{"compound": "MnCuSe2", "space_group": "No. 115", "method": "rVV10", "elastic constant C12 [GPa]": 19.36, "elastic constant C13 [GPa]": 19.13, "elastic constant C33 [GPa]": 35.58, "elastic constant C44 [GPa]": 8.49, "maximum site-projected spin moment [μ_B]": 3.711, "νH": 0.302}
{"compound": "MgIn2SiO6", "space_group": "R-3", "method": "LDA", "elastic Debye temperature θD [K]": 605.4}
{"compound": "CaClI", "space_group": "No. 12", "system": "-3% uniaxial strain along [001]", "method": "evGW0@r²SCAN", "calculated band-gap energy [eV]": 7.09}
{"compound": "BaNaN", "space_group": "No. 107", "method": "r2SCAN", "remark": "doubtful", "conduction-band effective mass [m_e]": 0.21}
{"compound": "RaHfO3", "space_group": "No. 221", "method": "PBEsol", "remark": "doubtful: two programs disagree under PBEsol", "orientationally averaged effective hole mass (harmonic average) [m_e]": 0.592}
{"compound": "HfNbCu2Si4", "space_group": "No. 99", "method": "r²SCAN+SOC", "calculated band-gap energy [eV]": 0.00}
{"compound": "Cd3ZnS3Te", "space_group": "No. 156", "system": "-1.5% biaxial strain in the (0001) plane", "method": "r2SCAN", "remark": "without LO-TO splitting", "highest optical phonon frequency at Γ [cm-1]": 323}
{"compound": "Zn8Sn3GeO16", "space_group": "No. 8", "method": "MACE-MPA-0 (machine-learned potential)", "transverse wave speed cT in a polycrystalline solid [km/s]": 2.723, "elastic Debye temperature θD [K]": 399.8}